When the bond-breaking step CH₃CH₂I* → CH₂CH₂I* + H* on oxygen-precovered ruthenium (0001), 9.8 O nm⁻² (periodic surface cell of 1.02 square nanometres) is calculated with RPBE//rev-vdW-DF2 (remark: the barrier may be too high, as the path starts above the reactants' lowest state; the clean surface's value is doubtful), the transition-state destabilization relative to the clean surface, both energies referenced to the gas (positive = less stable) is 1.83 eV.
We ran r2SCAN+rVV10//rev-vdW-DF2 on the reaction Rh(acac)(CO)2* → Rh(CH3C(O)CHC(CH2)O)(CO)2* + H* on Rh(111) precovered with 11.4 Al per nm² (1.57 nm² cell, acac: acetylacetonate) (remark: the same calculation in rev-vdW-DF2 missed its lab check on clean surfaces' barriers; the layer has a lower arrangement that the search missed; the surface itself rearranges; the search may have missed a lower arrangement of the layer; the slab's lower magnetic state isn't used; it binds differently on the clean surface; further bonds break past the saddle) and found that its transition-state destabilization relative to the clean surface, both energies referenced to the gas (positive = less stable) is 0.32 eV.